* beta-Ge3N4(0001) slab [P63/m, hexagonal], 7.7 Å thick: LDA (remark: doubtful: it includes the strain energy of another functional's geometry) E_surf 2.31 J/m^2
* ZrO2(100) slab [P42/nmc, tetragonal], 5.4 Å thick: PBEsol E_surf 1.76 J/m^2 [experiment: ZrO2 (tetragonal, P42/nmc): mean surface energy 0.9 J/m² (powder, nanostructure, surface enthalpy, nanocrystalline, area from XRD crystallite size, oxide melt solution calorimetry)]
* MnTe(11-20) slab [P63/mmc, hexagonal], 8.1 Å thick: PBEsol (remark: doubtful: it includes the strain energy of another functional's geometry) E_surf 0.62 J/m^2
* pyrite-type NiAs2(001) slab [Pa-3, cubic], 5.8 Å thick: PET-OMat-S (machine-learned potential) E_surf 0.67 J/m^2